compound & space group & theory & result \\
\hline
SrCo2In9 & P6/mmm & DFT (PBEsol) & theoretical electronic band gap 0.00 eV \\
almandine (Fe$_{3}$Al$_{2}$Si$_{3}$O$_{12}$) & - & HSE06, on the structure from r2SCAN+U & high-frequency relative permittivity 3.31 \\
chalcopyrite MgSiAs$_{2}$ & No. 122 & r2SCANh & high-frequency relative permittivity 8.26; min ω$_{opt}$(Γ) 88 1/cm; highest zone-centre vibrational frequency including the LO shift 423 1/cm \\
ordered MgGeAs$_{1.5}$P$_{0.5}$ & No. 5 & r2SCANh & ΔE$_{f}$ -0.38 eV atom⁻¹ \\
AgMg$_{2}$InSe$_{4}$ & No. 8 & hybrid DFT (HSE06) & theoretical electronic band gap 1.13 eV \\
witherite (BaCO$_{3}$) & - & DFT (r2SCAN) & lattice thermal conductivity along the most conductive direction at 300 K (BTE, r2SCAN) 2.64 W/m-K \\
CaIr2Al10 & Cmcm & r2SCAN, from the Fermi surface & mean plasma frequency 2.58 eV \\
Zr$_{3}$W$_{3}$N & No. 227 & DFT (r2SCAN) & theoretical electronic band gap 0.00 eV \\
La$_{4}$CoBi$_{2}$ & No. 139 & r2SCAN with the coupling to phonons & Sommerfeld constant γ from r2SCAN 19.60 mJ/(mol K²) \\
stannite CuZn$_{2}$InS$_{4}$ & No. 121 & hybrid DFT (HSE06) & theoretical electronic band gap 2.09 eV \\
Mg$_{3}$Zr$_{5}$ & No. 38 & DFT (r2SCAN) & density 4.82 g/cm3; decomposition energy ΔE$_{d}$ (compound minus competing phases) 117 meV/atom; cohesive energy of the solid 4.09 eV atom⁻¹; DOS at the Fermi level 1.05 per eV per atom \\
Sb$_{2}$Se & No. 164 & rev-vdW-DF2 & cell volume per atom 29.0 A^3/atom \\